DFT results

Crystal	System	Method	Remark	Basal-plane high-frequency permittivity ε∞,11, 3 ∥ c	Optical dielectric constant along the c-axis
zinc- and vanadium-codoped wurtzite AlN, with 16.7% and 8.33% of cation sites occupied, respectively	no applied stress, one SQS realization with cell contents Al36Zn8V4N48	r²SCAN+rVV10	this method missed its lab check; the gap is narrow, which makes responses unsure	5.23	5.60
wurtzite Al0.83Sc0.17N with O on 12.5% of the anion sites and compensating vacancies on 4.17% of the cation sites	stress-free, one quasi-random Al38Sc8N42O6 cell	DFT (PBEsol)	the same calculation in r2SCAN+rVV10 missed its lab check	4.72	4.99
wurtzite-structure GaN with 8.33% of its cation sites occupied by Yb	no applied stress, one SQS realization with cell contents Ga44Yb4N48	hybrid DFT (HSE06)	the same calculation in r2SCAN+rVV10 missed its lab check	5.21	5.34
magnesium- and zirconium-codoped wurtzite Al0.75Sc0.25N, with 2.08% and 2.08% of cation sites occupied, respectively	no applied stress, one SQS realization with cell contents Al34Sc12ZrMgN48	DFT (LDA)	the same calculation in r2SCAN+rVV10 missed its lab check	5.24	5.51
gallium- and lanthanum-codoped wurtzite AlN, with 8.33% and 8.33% of cation sites occupied, respectively	no applied stress, one SQS realization with cell contents Al40Ga4La4N48	DFT (r2SCAN)	the same calculation in r2SCAN+rVV10 missed its lab check	4.79	4.89
calcium- and silicon-codoped wurtzite AlN, with 16.7% and 16.7% of cation sites occupied, respectively	no applied stress, one SQS realization with cell contents Al32Ca8Si8N48	DFT (r2SCAN)	the same calculation in r2SCAN+rVV10 missed its lab check	4.47	4.59
wurtzite Ga0.75Sc0.25N with compensating vacancies on 4.17% of the cation sites and compensating vacancies on 4.17% of the N sites	stress-free, one quasi-random Ga34Sc12N46 cell	hybrid DFT (HSE06)	the same calculation in r2SCAN+rVV10 missed its lab check	5.36	5.40
calcium- and hafnium-codoped wurtzite GaN, with 25% and 25% of cation sites occupied, respectively	no applied stress, one SQS realization with cell contents Ga24Ca12Hf12N48	DFT (r2SCAN)	the same calculation in r2SCAN+rVV10 missed its lab check	5.72	5.87
calcium- and titanium-codoped wurtzite AlN, with 16.7% and 16.7% of cation sites occupied, respectively	(0001) film, biaxial strain ε = -1%, one quasi-random cation arrangement in an Al32Ca8Ti8N48 cell	r²SCAN+rVV10	this method missed its lab check	5.16	5.35
wurtzite-structure AlN with 16.7% of its cation sites occupied by La	(0001) film, biaxial strain ε = +2%, one quasi-random cation arrangement in an Al40La8N48 cell	DFT (LDA)	the same calculation in r2SCAN+rVV10 missed its lab check	5.58	5.67
wurtzite-structure AlN with 25% of its cation sites occupied by Lu	no applied stress, one SQS realization with cell contents Al36Lu12N48	DFT (LDA)	the same calculation in r2SCAN+rVV10 missed its lab check	5.21	5.41
Zn0.67Mg0.33O (wurtzite), Zr content 2.08% of cation sites, compensating cation vacancies 2.08% of cation sites	no applied stress, one SQS realization with cell contents Zn30Mg16ZrO48	r²SCAN+rVV10	this method missed its lab check	3.64	3.72
wurtzite ZnO with Mg on 16.7% of the cation sites	stress-free, one quasi-random Zn40Mg8O48 cell	DFT (r2SCAN)	the same calculation in r2SCAN+rVV10 missed its lab check	3.93	4.00
wurtzite ZnO	(0001) film at -1% biaxial strain	DFT (LDA)	the same calculation in r2SCAN+rVV10 missed its lab check	5.04	5.16
wurtzite AlN with In on 33.3% of the cation sites	(0001) film at +3% biaxial strain, one quasi-random Al32In16N48 cell	DFT (PBEsol)	the same calculation in r2SCAN+rVV10 missed its lab check	5.66	5.88
wurtzite-structure GaN with 6.25% of its cation sites occupied by B	no applied stress, one SQS realization with cell contents Ga45B3N48	DFT (PBEsol)	the same calculation in r2SCAN+rVV10 missed its lab check	5.82	6.02
wurtzite-structure Al0.75Sc0.25N with 16.7% of its cation sites occupied by Y	(0001) film, biaxial strain ε = 0%, one quasi-random cation arrangement in an Al28Sc12Y8N48 cell	DFT (PBEsol)	the same calculation in r2SCAN+rVV10 missed its lab check	5.72	5.97
zinc- and hafnium-codoped wurtzite GaN, with 8.33% and 8.33% of cation sites occupied, respectively	(0001) film, biaxial strain ε = 0%, one quasi-random cation arrangement in a Ga40Zn4Hf4N48 cell	DFT (LDA)	the same calculation in r2SCAN+rVV10 missed its lab check	6.01	6.26
Zn0.67Mg0.33O (wurtzite), Al content 4.17% of cation sites, compensating cation vacancies 2.08% of cation sites	no applied stress, one SQS realization with cell contents Zn29Mg16Al2O48	DFT (PBEsol)	the same calculation in r2SCAN+rVV10 missed its lab check	3.96	4.04
wurtzite GaN with Sr on 4.17% of the cation sites and Ti on 4.17% of the cation sites	stress-free, one quasi-random Ga44Sr2Ti2N48 cell	DFT (LDA)	the same calculation in r2SCAN+rVV10 missed its lab check	5.96	6.16
wurtzite-structure ZnO with 25% of its cation sites occupied by Cd	(0001) film, biaxial strain ε = -1%, one quasi-random cation arrangement in a Zn36Cd12O48 cell	DFT (LDA)	the same calculation in r2SCAN+rVV10 missed its lab check; the gap is narrow, which makes responses unsure	6.59	6.41
zinc- and zirconium-codoped wurtzite AlN, with 8.33% and 8.33% of cation sites occupied, respectively	(0001) film, biaxial strain ε = +1%, one quasi-random cation arrangement in an Al40Zn4Zr4N48 cell	DFT (r2SCAN)	the same calculation in r2SCAN+rVV10 missed its lab check	4.70	4.96
wurtzite-type AlN with yttrium on 16.7% of the cation sites, filling adjoining basal planes sequentially	no external stress, supercell composition Al40Y8N48	DFT (LDA)	the same calculation in r2SCAN+rVV10 missed its lab check	5.33	5.16
zinc- and titanium-codoped wurtzite AlN, with 16.7% and 16.7% of cation sites occupied, respectively	(0001) film, biaxial strain ε = +1%, one quasi-random cation arrangement in an Al32Zn8Ti8N48 cell	DFT (r2SCAN)	the same calculation in r2SCAN+rVV10 missed its lab check	5.28	5.59